Formula	Space group	Case	Functional	Remark	Result
rock salt calcium selenide (001) surface	Fm-3m	5.9 Å thin film	DFT-PBEsol	-	ionization energy 4.93 eV
Al2GaAs3	P3m1	-	DFT-PBEsol	-	formation enthalpy -0.39 eV/atom
InAlN2	R3m	Sn-on-In substitution, on 1 of 7 sublattice sites	revTPSS	doubtful: it includes the strain energy of another functional's geometry	substitution energy E_sub 0.51 eV
HfZr2N3	Immm	-	DFT (LDA)	-	electronic density of states near the Fermi level (within about 0.4 eV) 0.323 states/eV per atom
BaSrAl8	C2/m	-	SCAN	-	calculated energy separation between the highest filled and lowest empty states 0.000 eV
Mg3ZnCd2Te6	Cm	-	DFT-PBEsol	-	harmonic mean of the directional hole effective masses 0.255 mₑ; shear modulus (VRH average) 13.90 GPa; Young's modulus E in the Hill approximation 37.39 GPa; ω_max(Γ) of the simulation cell 256.6 1/cm; mixing energy relative to MgCdTe2 and MgZnTe2 in the R3m structure -2.253 meV per atom; Poisson's ratio (Hill) 0.345
TlSe-type TlInTe2	I4/mcm	(101) surface, 8.1 Å film	PW91	doubtful: it includes the strain energy of another functional's geometry	E_surf 0.38 J m-2
Co2ZrSi2	I4/mmm	(100) surface, 9.3 Å film	DFT-PBE	-	calculated energy gap 0.00 eV
rhodium	-	thin (111)-oriented layer, ~11 Å thick, outermost Rh replaced by Pd	DFT (LDA)	-	E_vac − E_F 5.45 eV
Hf4Ti2C3N3	C2/m	B substituting for C (next to 2 Hf and 4 Ti), 11.1% B	DFT-PBE	-	electronic density of states near the Fermi level (within about 0.4 eV) 0.252 states/eV per atom
Hf3SSe5	P3m1	neutral Hf-site vacancy (site 3 of 3), cell size N_atoms = 63	HSE06+D3(BJ)	doubtful: the moment doesn't fit the electron count, so bands are partly filled on this k-mesh	total spin magnetic moment of the cell 3 Bohr magnetons; maximum site-projected spin moment 0.287 Bohr magnetons
CdZnGa4O8	F-43m	Ni-on-Ga substitution, on 1 of 8 sublattice sites	DFT-PBEsol	-	total spin magnetic moment of the cell 0.999 Bohr magnetons; maximum site-projected spin moment 0.734 Bohr magnetons